At the r2SCAN+rVV10 with HSE06 band edges level, a W_{Al} center in Al4Sb3As (space group #215) (an ordered alloy) (remark: such peaks were too low in GaN) shows a PL peak position for radiative hole capture by the 0 charge state of 0.60 eV.
According to HSEsol, a Bi_{B} center in cubic boron arsenide (in its lowest form at each charge) (remark: not checked against measurements) has an isotropic elastic dipole in charge state +1 with the Fermi level at the VBM (positive for lattice expansion) of 26.0 eV.
According to DFT (r2SCAN), a Sr_{Hf}-Ti_{Hf} pair in HfZrO4 (HZO) (space group #7) (polar orthorhombic phase, Hf and Zr in alternate (001) planes, charge -2, atom: Ti with 7 O at 1.79 to 2.57 Å, part of the defect) has a net Bader charge on Ti in the ground state of 2.29 e.
At the HSE06 on r2SCAN geometries level, an In atom (bonded to 5 O; 3.52 Å from the defect) at interstitial H (charge +1; as a hydroxyl; nearest metals In at 2.5 Å, In at 2.5 Å, In at 2.6 Å, In at 3.1 Å and Ga at 3.3 Å) in non-crystalline In–Ga–Zn oxide with [In]:[Ga]:[Zn] = 3:2:1 (remark: such values missed their lab check, which had only other elements; a learned potential made the glass) shows a C_Q(¹¹⁵In) of -309 MHz.
According to rev-vdW-DF2, AlH(Me-amd) adsorbed on Al-terminated NiAl(100) (Me-amd: N,N'-dimethylacetamidinate) has a nearest-neighbour distance from adsorbate Al to surface Al of 2.52 Å, a minimum adsorbate–surface N–Al distance of 1.99 Å, a minimum adsorbate–surface C–Al distance of 2.04 Å, an intra-adsorbate Al–N bond length of 1.97 Å, a r_max(C–N), adsorbate-internal bonds of 1.56 Å and an intra-adsorbate Al–C bond length of 2.52 Å.
According to r2SCAN+rVV10, a surface O atom (bonded to 2 Hf, and to C of the adsorbate; 0.1 Å above the adsorbate-free surface's top heavy atom) beside intact adsorbed W(CO)6 on pristine (-111) facet of m-HfO2 (coverage 0.76 per nm²) has a shortest O–Hf bond length of 2.12 Å, a largest bond length d(O–Hf) of 2.28 Å and an interatomic distance of the O-C bond (substrate to adsorbate) of 1.33 Å.
At the LAK on r2SCAN geometries level, an O atom (bonded to 3 Ga; 2.87 Å from the defect) at interstitial H (charge -1; as a hydroxyl; nearest metals Zn at 2.5 Å, Ga at 2.5 Å, Ga at 2.5 Å, Ga at 2.6 Å and Ga at 2.8 Å) in amorphous Ga-Zn oxide (Ga:Zn = 5:1) (remark: such values missed their lab check; a learned potential made the glass; metals trap two of the electrons; includes a lasting rearrangement of the glass) shows a C_Q(¹⁷O) of 4.75 MHz.
At the rev-vdW-DF2 on r2SCAN+rVV10 geometries level, one Sb atom on a free-standing octahedral (1T) ZrS2 monolayer missing one S atom from its upper face (remark: the same calculation in r2SCAN+rVV10 missed its lab check; may not be converged) shows a transition-state energy for passing through the sheet, relative to an adatom on the pristine sheet of 1.31 eV.
According to PBEsol on r2SCAN geometries, substitutional Nb on the Ru site in amorphous Ru50Ti50 (mean over sites) (remark: not checked against measurements; a learned potential made the glass; sites were chosen for an easy hop of the host's atom) has an Eb(solute–V_Ru), neighbouring pair, positive for attraction of -0.16 eV.
At the DFT (r2SCAN) level, a Pt_{B} center in c-boron nitride shows a dNN(Pt–N) at q = -1 of 1.91 Å, a Pt off-site displacement, q = -1 of 0.12 Å, a dNN(Pt–N) at q = -2 of 1.94 Å, a Pt off-site displacement, q = -2 of 0.03 Å, a dNN(Pt–N) at q = -3 of 1.96 Å and a Pt off-site displacement, q = -3 of 0.02 Å.
According to r2SCAN on r2SCAN+rVV10 geometries, a surface Co atom (bonded to 9 Co, and to C of the adsorbate; 0.1 Å above the adsorbate-free surface's top heavy atom; one of 3 alike) beside reacted SiMe3(NHSiMe3) (split into C5H16NSi2 (on Co) and CH3 (on Co)) on Co(0001) (clean surface) (coverage 0.68 per nm²) (remark: other products may be lower) has a Co Bader charge (ground state) of 0.11 e, a Bader charge on Co in the core-hole state, including the charge of the hole of -0.01 e, a site-resolved Co spin moment in the electronic ground state of 1.80 μ_B and a local spin moment of Co in the presence of the core hole of 0.48 μ_B.
According to hybrid DFT (HSE06), V_O near the a-SiO2/β-Ga2O3(-201) interface (5.1 Å into the amorphous SiO2 from interface 1, total charge +1, reaction: Si-H-Si → Si-Si + H on a nearby anion) (remark: one path at one site in one model; not checked against measurements) has an activation barrier in the forward direction of 2.38 eV.
At the ωB97M-V//ωB97X-D3(BJ) level, the gas-phase ligand exchange Ru(CH2CHCH2)2(cod) + SiH3N(CH3)2 → Ru(CH2CHCH2)(N(CH3)2)(cod) + SiH3CH2CHCH2 (cod: 1,5-cyclooctadiene) (remark: not checked against measurements; part of the path wasn't followed, so the barrier may be higher) shows a 298 K enthalpy of the transition structure on the singlet PES relative to infinitely separated reactants of 176.4 kJ mol⁻¹.
According to rev-vdW-DF2, an isolated iron adatom on Ru(0001) at full hydrogen coverage of the fcc hollows (remark: the same calculation in r2SCAN+rVV10 missed its lab check on barriers) has a surface migration energy by the hopping mechanism, easiest direction of 0.438 eV.
According to r2SCAN+rVV10, antipolar Pbca-HfO2 with 12.5% of the host cations replaced by terbium and 3.12% of the oxygen sites left vacant to compensate (stress-free, one quasi-random Hf28Tb4O62 cell) (remark: not checked against measurements) has an energy relative to the polar orthorhombic Pca2_1 phase of -4.3 meV per formula unit.
At the DFT-PBEsol level, monoclinic (P21/c) HfO2 with La on 12.5% of the cation sites and Mo on 6.25% of the cation sites (stress-free, one quasi-random Hf26La4Mo2O64 cell) (remark: the monoclinic phase is strongly distorted) shows an orientationally averaged static dielectric constant, clamped cell of 28.1, a lowest principal clamped static permittivity ε^S of 19.2, an intermediate principal static dielectric constant at constant strain of 31.1 and a largest principal static dielectric constant at fixed strain of 33.9.
According to ωB97M-V/SMD//B3LYP-D4 with no outer waters, [Y(SO4)2(H2O)7]⁻ in aqueous solution (capped square antiprismatic, singlet, ligand bound by 2 sulfuryl O; ligand, in any protonation state: sulfate) has a q_IAO(Y) of 1.38 e, an IAO fragment charge averaged over the SO4 ligands of -1.56 e, an average IAO charge per water ligand of 0.11 e and a charge of the most positive hydrogen atom in the intrinsic atomic orbital basis of 0.426 e.
According to rev-vdW-DF2//r2SCAN+rVV10, the reaction Cd(NMe2)* + F* + Ga(NMe2)3(g) → Cd(NMe2)2* + GaF(NMe2)2(g) at a top Cd atom (originally bonded to 7 F) on CdF2(111) (1.50 nm² cell) (remark: not checked against measurements; a state may be metastable) has a ΔE_uptake of the ligand of 0.32 eV.
According to ωB97X-D3(BJ), the product complex of the gas-phase abstraction Al(CH3CH(CH3)O)(CH3)2 + O → Al(CH3C(CH3)O)(CH3)2 + OH (triplet) has a ΔS(298 K, 1 bar) relative to separated reactants of -109.1 J/(mol K), an Al–O distance for the extra bond between the two reactants of 1.71 Å, an Al–O Mayer BO (additional inter-reactant bond) of 1.20, a q_Hirshfeld (first reactant fragment) of 0.42 e and a net spin population on the first reactant fragment of 1.97.
At the DFT (LDA) level, cubic zinc-blende ZnO with 25% of the cations substituted by Na and 25% by In (stress-free, one quasi-random Zn24Na12In12O48 cell) (remark: not checked against measurements; a structure has almost no gap, so the k-mesh may be too coarse) shows a total energy relative to the wurtzite structure of 47.4 meV per formula unit.
At the binary-encounter-Bethe (BEB) theory on Hartree-Fock orbitals with an ωB97M-V threshold level, gaseous GaMe3(py) (name: trimethyl(pyridine)gallium) (remark: this method missed its lab check) shows a maximum total electron ionization cross section σ_max of 24.0 Å².
At the r2SCAN+rVV10//rev-vdW-DF2 level, the reaction Rh(CH2CHCH2)3* → Rh(CH2CHCH2)2(CH2CHCH)* + H* on Rh(111) precovered with 5.1 H per nm² (1.57 nm² cell) (remark: the same calculation in rev-vdW-DF2 missed its lab check on clean surfaces' barriers; the barrier may be far too high, as the path may not begin at the reactant's lowest pose; the barrier may be too low, as DFT didn't follow the whole path; the slab's lower magnetic state isn't used) shows an activation barrier relative to the adsorbed reactant of 1.21 eV and a coverage-induced shift of the transition-state energy from its clean-surface value, both relative to the gas phase of 0.05 eV.
According to r2SCAN+rVV10, the reaction Zn-O + HCl → Zn-Cl + H-O of one molecule with one Zn-O bond in amorphous-phase Zn2SiO4 (at one 1.95 Å bond picked as typical, with the attacked Zn bonded to 4 O, and the leaving O to 1 Si and 2 Zn at angles of 109° and 135° to the bond) (remark: this method missed its lab check on reaction energies; a learned potential made the glass; other bonds change too; the search is unsure in glasses with a metal; the molecule falls apart with no barrier) has an overall reaction energy from the free gas molecule and guest-free glass to the product (negative if downhill) of 0.70 eV.
At the PBEsol on HSE06 geometries level, an Y_{Al}-Zr_{Al} pair in wurtzite aluminum nitride (charge 0, spin 1/2, about Cs symmetry, nucleus: Al with 4 N at 1.86 to 1.90 Å, 3.21 Å from the atom with the most spin, mean of 2 alike) (remark: the isotropic part lacks core polarization) shows an isotropic component of the aluminum-27 hyperfine interaction of 17.6 MHz and a ²⁷Al anisotropic hyperfine constant b (A∥ = a + 2b) of 1.16 MHz.